DFT results

Within r2SCAN, V (vanadium) (Pm-3n, cubic) is found to have a bulk modulus of 191 GPa. In the lab, V (Im-3m) shows a bulk modulus of 158 GPa.
Within r2SCAN, Zr6AlTe2 (P-62m, hexagonal) is found to have a formation energy from the elements of -0.63 eV atom⁻¹.
Ti6N (P-31m, trigonal) was studied in r2SCAN, where its average energy of a set of vacancies equals 2.78 eV.
Within RPBE, the (100) surface plane of Ba4As3 (I-43d, cubic) is found to have an E_ad of H using RPBE of 0.45 eV, a *CH3 adsorption energy ΔE from RPBE of 1.34 eV and a H adsorption energy minus CH3 adsorption energy (RPBE) of -0.90 eV.
Within r2SCAN, the (10-17) surface plane of LuHfN2 (R-3m, rhombohedral) is found to have a surface energy σ of 2.00 J/m2.
The (21-31) surface plane of Hf3Ru3GeAs2 (P-62m, hexagonal) was studied in r2SCAN, where its surface energy σ equals 1.80 J/m2.
Y11RuF36 (P1, triclinic) was studied in r2SCAN, where its D_calc equals 5.35 g/cm3, its energy above the convex hull of competing phases equals 47 meV per atom and its atomisation energy per atom equals 5.95 eV atom⁻¹.
TiNb5C5 (Cm, monoclinic) was studied in r2SCAN, where its net spin moment equals 0.00 μB/atom.
A cadmium-on-indium substitution (Cd_In) in ordered In0.5Al0.5N (Pna2_1, orthorhombic) was studied in the study of a defect (r2SCAN, against HSE06's band edges, with one trapped carrier's self-interaction removed), where its E_form (mid-gap Fermi level, growth conditions favoring the defect) equals 2.15 eV and its ΔH_f of the defect at E_F = E_VBM + E_g/2 on its energetically preferred site, in its most favorable growth limit equals 2.15 eV.
Ta4Nb2W3 (I4/mmm, tetragonal) was studied in r2SCAN, where its V/N equals 17.2 Å^3/atom.
Within r2SCAN, the (10-13) surface plane of V2Ru3Be (P-3m1, trigonal) is found to have a surface energy σ of 3.23 J/m2.
Within r2SCAN, FeP4 (C2221) is found to have a computed bandgap of 1.10 eV. Experiment gives FeP4 (monoclinic, P21/c) a band gap of 0.32 eV (300 K, thermal gap, twice the resistivity activation energy, resistivity vs temperature).
Within r2SCAN, Pa3Pd7P4 (C2/m, monoclinic) is found to have a maximum atomic magnetic moment μ_max of 0.33 Bohr magnetons, a spontaneous magnetization of 0.04 T, a magnitude of the spin polarization at the Fermi level of 19 % and a FM stabilisation energy against the most favourable competing order of 4 meV per magnetic atom.
Within r2SCAN, the (100) surface of MnCo5Ga2 (I4/mmm) is found to have an E_vac − E_F of 4.80 eV.
Within RPBE, the (110) surface plane of spinel cobalt orthotitanate (Fd-3m, cubic) (slab: large) is found to have a *OOH adsorption energy ΔE from RPBE of 3.443 eV.
Within r2SCAN, Nb2PdSn (Immm, orthorhombic) is found to have a formation energy from the elements of -0.32 eV atom⁻¹.